The reaction Ru(C6H6)(chd·H)* + H2 → RuH(C6H6)* + chd·H2 on amorphous HfO$_{2}$ with 6.7 OH per nm² after the reaction O-H* + Ru(C$_{6}$H$_{6}$)(chd) → O-Ru(C$_{6}$H$_{6}$)(chd·H)* (1.19 nm² cell) was studied in rev-vdW-DF2//r²SCAN+rVV10 (remark: not checked against measurements; one patch of a glass that a learned potential made; other bonds change too), where its reaction energy (from the separated reactants to the adsorbed products) equals 0.26 eV, its reaction energy (from the separated reactants to the separated products) equals 0.70 eV and its desorption energy of the gaseous product equals 0.45 eV.